compound, space group, system, method, remark, result, experiment
Bi3SbTe6, No. 6, -, r2SCAN, doubtful: it includes the strain energy of another functional's geometry, energy of mixing from Bi2Te3 and Sb2Te3 in the R-3m structure 1.520 meV/atom, -
CoAl3, No. 123, "Au(Co) center, 1 out of 8", LDA, -, density of states within about 0.4 eV of the Fermi level 0.474 states/eV per atom, -
TiPBr, No. 156, -, HSE06, -, calculated smallest direct gap 2.077 eV, -
ordered In0.5GaAl0.5O3, No. 8, -, WC, -, mean electron effective mass 0.24 electron masses, -
zirconium(IV) oxide (ZrO2), -, "(100) thin film, thickness ≈ 8 Å", HSE06@PBE, -, calculated smallest direct gap 5.498 eV, -
HfSn2Se6, No. 12, "two-dimensional (2D) nanosheet, 2 ML", r2SCAN+rVV10, -, calculated smallest direct gap 1.129 eV, -
TaMo3Se8, Cm, "sheet, 2 layers", r2SCAN+SOC, -, work function 5.50 eV, -
InSb, Pmmn, "(010) surface, 15.2 Å film", optB86b-vdW, -, work function 4.44 eV, InSb (F-43m): work function 4.62 eV
molybdenum mononitride (MoN), No. 194, -, PBEsol, -, density of states within about 0.4 eV of the Fermi level 0.403 states/eV per atom, -
ordered Sn0.5Ge0.5S(010) surface, No. 8, 5.8 Å thick, WC, -, ionization potential 4.12 eV, -
CsCl-type MgAg(110) surface, -, 13.9 Å thick, PET-MAD-S 1.6 (machine-learned potential), -, surface energy 0.98 J/m², -
In2ScGaO6, No. 146, -, PW91, -, energy of mixing from InScO3 and InGaO3 in the R3c structure 2.255 meV/atom, -